Calculated properties

We ran ωB97X-D3(BJ) on the transition state of the gas-phase ligand exchange PtH(MeCp)(CH3)2 + BH3 → PtH2(MeCp)(CH3) + BH2CH3 (on the singlet surface) and found that its B-C distance (forming bond) is 2.36 angstrom and its forming-bond B-C Mayer BO is 0.22.
We ran ωB97X-D3(BJ) on an intermediate complex in the gas-phase insertion reaction of B(CH3)3 with GeH2 forming CH3B(CH3)GeH2CH3 (singlet state, old and new bonds both present) and found that its length of the B–C bond that is cleaved in the reaction is 1.74 angstrom, its Mayer bond order of the B–C bond broken in the reaction is 0.81, its d(B–Ge) for the bond formed by the reaction is 2.33 angstrom, its bond order (Mayer) of the B–Ge bond formed on going from reactants to products is 0.37, its d(Ge–C) for the bond formed by the reaction is 2.23 angstrom and its bond order (Mayer) of the Ge–C bond formed on going from reactants to products is 0.43.